Computed values

Within HSE, a BaSr2O3(10-11) slab in P-3m1 (terminated by a half-occupied layer of Ba over O, from the bulk band edges) is found to have an ionization potential of 3.94 eV.
a Ge(SeO3)2(010) slab in P2_1/c (terminated by O over O, Se, O and Ge, from the bulk band edges) was studied in r²SCAN, where its ionization potential equals 9.56 eV.
The (102) surface of SrMnAsF in P4/nmm (ending in MnF over As, from the bulk band edges) was studied in r²SCAN, where its ionization potential equals 3.56 eV.
Within r²SCAN, a La6IrO12(10-11) slab in R-3 (terminated by O over LaO, from the bulk band edges) is found to have an ionization potential of 5.05 eV.
The (101) surface of Cs2PdI2Br4 in I4/mmm (ending in half a plane of I over I, from the bulk band edges) was studied in HSE, where its ionization potential equals 6.35 eV.
Within r²SCAN, the (100) surface of rock-salt CdS in Fm-3m (ending in CdS over CdS, from the bulk band edges) is found to have an ionization potential of 5.47 eV. In experiments on CdS (P63mc), the ionisation energy is 7.21 eV.
Within r²SCAN, a double perovskite BaYCo2O5(012) slab in Pmma (terminated by a half-occupied layer of O over 2 O, 2 O, Co, Ba2Y2Co2, Co, 2 O, 2 O, 2 O and 2 O, from the bulk band edges) is found to have an ionization potential of 4.11 eV.
The (001) surface of KSn2Br5 in I4/mcm (ending in half a plane of Sn2Br over 2 Br, from the bulk band edges) was studied in HSE, where its ionization potential equals 6.34 eV.
Within HSE, a (001) slab of goethite (FeO(OH)) in Pnma (terminated by H over a half-occupied layer of O, a half-occupied layer of O and Fe, from the bulk band edges) is found to have an ionization potential of 7.90 eV.
a Magnéli phase Ti8O15(001) slab (terminated by O over Ti2O, from the bulk band edges) was studied in HSE, where its ionization potential equals 4.67 eV.
a Cu2In2Se3S(110) slab in C2 (terminated by Cu over Se, from the bulk band edges) was studied in HSE, where its ionization potential equals 5.72 eV.
Within HSE, a GaAl4P5(010) slab in Imm2 (terminated by GaP over AlP, from the bulk band edges) is found to have an ionization potential of 6.16 eV.
Within HSE, a Cu2AlBSe4(101) slab in I-4 (terminated by Se over B, Se and Al, from the bulk band edges) is found to have an ionization potential of 5.90 eV.
a defect chalcopyrite MnGa2S4(102) slab (terminated by S over MnGa2S3, from the bulk band edges) was studied in r²SCAN, where its ionization potential equals 6.50 eV.
a HgCdO2(100) slab in C2/m (terminated by O over HgCd, from the bulk band edges) was studied in r²SCAN, where its ionization potential equals 5.95 eV.
a NaBC4O8(100) slab in Cmcm (terminated by O over O and C, from the bulk band edges) was studied in HSE, where its ionization potential equals 8.90 eV.
a Ga4Sb3As(100) slab in P-43m (terminated by a half-occupied layer of Sb over 2 Ga, from the bulk band edges) was studied in HSE, where its ionization potential equals 4.92 eV.
Within r²SCAN, a dolomite-type SrSn(BO3)2(10-14) slab (terminated by O over O and B, from the bulk band edges) is found to have an ionization potential of 7.02 eV.
a CsAgF3(100) slab in I4/mcm (terminated by F over CsAgF, from the bulk band edges) was studied in r²SCAN, where its ionization potential equals 6.53 eV.
Within HSE, the (111) surface of Y2(CO3)3 in I213 (ending in 3 O over 3 O, 3 O and 3 C, from the bulk band edges) is found to have an ionization potential of 9.02 eV.
The (130) surface of Ca2BiO2(AsO4) in Cmc21 (ending in CaO over O, from the bulk band edges) was studied in HSE, where its ionization potential equals 6.07 eV.
Within r2SCAN+U, a Sr4NiO6(10-11) slab in R-3c (terminated by a half-occupied layer of Ni over O, from the bulk band edges) is found to have an ionization potential of 5.27 eV.
an AgAlTeS(110) slab in Cc (terminated by Ag over Te, from the bulk band edges) was studied in HSE, where its ionization potential equals 5.72 eV.
Within r2SCAN+U, the (110) surface of CrTiWO6 in P42nm (ending in 3 O over Cr2Ti2W2O6, from the bulk band edges) is found to have an ionization potential of 6.18 eV.